When O-deficient, Na-doped monoclinic HfO₂ (P21/c), 6.25% of cation sites holding Na and 4.69% of O sites empty for charge neutrality (fully relaxed Hf₃₀Na₂O₆₁ supercell, one special quasi-random structure) is calculated with HSE06 on r²SCAN+rVV10 geometries (remark: not checked against measurements), the HOMO energy relative to the polar Pca2_1 phase, anion-aligned is 0.05 eV and the conduction-band offset relative to the polar Pca21 phase (anion-aligned) is -0.28 eV. When monoclinic (P21/c) ZrO2 with Tb on 6.25% of the cation sites and compensating vacancies on 1.56% of the O sites (stress-free, one quasi-random Zr30Tb2O63 cell) is calculated with HSE06 on r²SCAN+rVV10 geometries (remark: not checked against measurements; 4f levels left out), the HOMO energy relative to the polar Pca2_1 phase, anion-aligned is 0.01 eV and the conduction-band offset relative to the polar Pca21 phase (anion-aligned) is 0.14 eV. We ran HSE06 on r²SCAN+rVV10 geometries on the nonpolar orthorhombic Pbcn polymorph of Hf₀.₇₅Zr₀.₂₅O₂ at an Sc cation fraction of 6.25% and a compensating O-vacancy site fraction of 1.56% (fully relaxed Hf₂₃Zr₇Sc₂O₆₃ supercell, one special quasi-random structure) (remark: not checked against measurements) and found that its HOMO energy relative to the polar Pca2_1 phase, anion-aligned is -0.38 eV and its conduction-band offset relative to the polar Pca21 phase (anion-aligned) is -0.12 eV. When yttrium and tungsten co-doped o-HfO₂ (Pbcn), dopant contents 12.5% Y and 6.25% W of cation sites (fully relaxed Hf₂₆Y₄W₂O₆₄ supercell, one special quasi-random structure) is calculated with HSE06 on r²SCAN+rVV10 geometries (remark: not checked against measurements), the HOMO energy relative to the polar Pca2_1 phase, anion-aligned is -0.25 eV and the conduction-band offset relative to the polar Pca21 phase (anion-aligned) is 0.26 eV. When the tetragonal (P42/nmc) phase of Hf₀.₇₅Zr₀.₂₅O₂ doped with Sr on 3.12% of cation sites, with 1.56% of the O sites vacant for charge compensation (fully relaxed Hf₂₃Zr₈SrO₆₃ supercell, one special quasi-random structure) is calculated with HSE06 on r²SCAN+rVV10 geometries (remark: not checked against measurements; the tetragonal cell is distorted, and is tetragonal only on average), the HOMO energy relative to the polar Pca2_1 phase, anion-aligned is -0.05 eV and the conduction-band offset relative to the polar Pca21 phase (anion-aligned) is 0.48 eV. When t-phase ZrO₂ (space group P42/nmc) with 3.12 cation% Sr and 6.25 cation% Ta (fully relaxed Zr₂₉Ta₂SrO₆₄ supercell, one special quasi-random structure) is calculated with HSE06 on r²SCAN+rVV10 geometries (remark: not checked against measurements), the HOMO energy relative to the polar Pca2_1 phase, anion-aligned is -0.13 eV and the conduction-band offset relative to the polar Pca21 phase (anion-aligned) is 0.14 eV. When (Si, Ti):HfO₂, antipolar orthorhombic Pbca, Si/(all cations) = 6.25%, Ti/(all cations) = 6.25% (fully relaxed Hf₂₈Si₂Ti₂O₆₄ supercell, one special quasi-random structure) is calculated with HSE06 on r²SCAN+rVV10 geometries (remark: not checked against measurements; the polar phase is strongly distorted), the HOMO energy relative to the polar Pca2_1 phase, anion-aligned is 0.20 eV and the conduction-band offset relative to the polar Pca21 phase (anion-aligned) is -0.10 eV. When t-phase HfO₂ (space group P42/nmc) with 6.25 cation% Ba and 6.25 cation% Mo (fully relaxed Hf₂₈Ba₂Mo₂O₆₄ supercell, one special quasi-random structure) is calculated with HSE06 on r²SCAN+rVV10 geometries (remark: not checked against measurements; the tetragonal cell is distorted, and is tetragonal only on average), the HOMO energy relative to the polar Pca2_1 phase, anion-aligned is -0.14 eV and the conduction-band offset relative to the polar Pca21 phase (anion-aligned) is 0.32 eV. When (La, P) co-doped monoclinic Hf₀.₅Zr₀.₅O₂ (P21/c) with 6.25% La and 6.25% P on the cation sites (fully relaxed Hf₁₄Zr₁₄La₂P₂O₆₄ supercell, one special quasi-random structure) is calculated with HSE06 on r²SCAN+rVV10 geometries (remark: not checked against measurements; the polar phase is strongly distorted; a more distorted form of the stress-free polar phase is lower), the HOMO energy relative to the polar Pca2_1 phase, anion-aligned is -0.05 eV and the conduction-band offset relative to the polar Pca21 phase (anion-aligned) is -0.14 eV. When non-polar orthorhombic (Pbcn) Hf0.5Zr0.5O2 with Zn on 3.12% of the cation sites and W on 3.12% of the cation sites (stress-free, one quasi-random Hf15Zr15ZnWO64 cell) is calculated with HSE06 on r²SCAN+rVV10 geometries (remark: not checked against measurements), the HOMO energy relative to the polar Pca2_1 phase, anion-aligned is -0.21 eV and the conduction-band offset relative to the polar Pca21 phase (anion-aligned) is 0.24 eV.